DFT results

Within r2SCAN+rVV10, the etch step (*O)2SiF2 + H2O(g) → (*O)SiF2(OH) + *OH (H2O breaking the Si-O back bond; once the site has reacted with 1 HF) on hydroxylated (101) surface of α-cristobalite SiO2 with 4.9 single silanol groups nm⁻² (1.63 nm² slab cell) (remark: not checked against measurements) is found to have an adsorption energy before reaction (negative if bound) of -0.71 eV, a reaction energy (from the separated reactants to the product) of -0.24 eV and a reaction energy (from the separated reactants to the product, at the best site found) of -0.31 eV. The reaction AsH3(g) → AsH2* + H* (dissociative adsorption; AsH2 goes to the Si atom and H to the Ge atom) at neighbouring atoms of two dimers in one row (bare Si and bare Ge) on adsorbate-free Si(001)-(2×1) (in-plane supercell area 2.36 nm²) was studied in HSE06-D3(BJ)//r2SCAN+rVV10 (remark: not checked against measurements), where its adsorption energy before reaction (negative if bound) equals -1.17 eV.